Calculated properties

Compound & Space group & Case & Theory & Remark & Result \\
\hline
Cu2HgSiTe2Se2 & Fmm2 & (113) surface & r2SCAN+rVV10 & - & E_surf 0.48 J m-2 \\
SrCoAl4 & Pmma & - & revTPSS & - & enthalpy of formation -0.34 eV atom⁻¹ \\
K2NaAs & P63/mmc & - & r²SCAN & - & net spin moment 0.00 μ_B/atom \\
MgFeVMo3O14 & P1 & - & r2SCAN+U, with HSE06's ε∞ & - & highest zone-centre vibrational frequency including the LO shift 1041 cm-1 \\
chalcopyrite CuBSe2 & I-42d & - & perturbation theory (r2SCAN) & - & electronic relative permittivity εel provided to AMSET 8.8 \\
ZrCo4B4 & P42/n & - & r²SCAN & - & average volume per atom 9.2 A^3/atom \\
InTi4N3 & P63/mmc & - & linear response in r2SCAN & - & electron-phonon coupling constant λ 0.20 \\
Mg4TiN4 & Cmcm & temperature: 300 & r²SCAN & - & lattice thermal conductivity along the c axis at 300 K (BTE, r2SCAN) 15.45 W/(m K) \\
Pr2O2(CO3) & Fmm2 & - & r²SCAN & 4f moments left out & net spin moment 0.00 μ_B/atom \\
Na3Bi2(BO3)3 & P21/c & gap: own, wavelength: 589, thickness: 500 & r²SCAN & - & calculated blueshift of the optical absorption onset from the electronic band gap 0.07 eV; calculated Kane energy EP of the lowest direct interband transition 0.32 eV; index of refraction at 589 nm 1.89; double refraction for 589 nm light 0.149 \\
Zr3Rh & I-42m & (100) surface & r²SCAN & - & electron work function 3.52 eV \\
Mg2HgCdSe4 & I-42m & - & r2SCAN+rVV10 & - & crystallographic density Dx 5.16 g/cm3; energy above the convex hull of competing phases 23 meV/atom; E_coh 3.01 eV atom⁻¹ \\